Computed values

Compound & Symmetry & System & Functional & Remark & Result \\
\hline
ScAgGa & #71 & - & vdW-DF2 & - & density of states within about 0.2 eV of the Fermi level 0.757 states/eV per atom \\
MgBeHg₄S₆ & #8 & - & PET-OMat-S (machine-learned potential) & - & transverse speed of sound in a polycrystal 1.819 km/s; elastic Debye temperature 211.8 K \\
RbK₅AsBi & #187 & - & SCAN+rVV10 & - & formation energy -0.41 eV per atom \\
SrMgAgAl2 & Imm2 & neutral Mg-on-Sr antisite, 25-atom cell & r2SCAN & - & mean outward shift of the defect site's first shell of neighbours -0.027 Å; largest shift of a host atom 0.118 Å \\
Y₆C₂N & #12 & neutral carbon antisite on the nitrogen site, 36-atom cell & HSE06 & - & density of states within about 0.4 eV of the Fermi level 0.500 states/eV per atom \\
Ag₂Cu₃Al & - & (001) slab, about 13 Å thick (on the ordered crystal's own axes), with Pt for the outermost Ag & r2SCAN & - & work function 4.94 eV \\
CaTi₂N₃ & #71 & - & PET-OMat-S (machine-learned potential) & - & volume 12.1 Å³ per atom \\
IrRh₅Sn₈ & #2 & - & PBEsol & - & mean distance from Ir to its 8 nearest neighbours 2.712 Å \\
Mg3PtAl3Ge2 & P-62m & (10-10) surface, 5.8 Å film & PBEsol & - & density of states within about 0.2 eV of the Fermi level 0.428 states/eV per atom \\
MoPt₃Pd₃ & #176 & (0001) face, 9.0 Å film & vdW-DF3-opt2 & - & surface energy 2.04 J/m² \\
Ti₄Pt₃NiGe₄ & #38 & arsenic atom occupying a germanium lattice site (next to 4 Pt), 1 in 8 & PET-MAD-S 1.6 (machine-learned potential) & - & substitution energy -0.09 eV \\
ZrWSi & #62 & (0 0 1) face, 8.2 Å film & LDA & doubtful: it includes the strain energy of another functional's geometry & surface energy 2.79 J/m² \\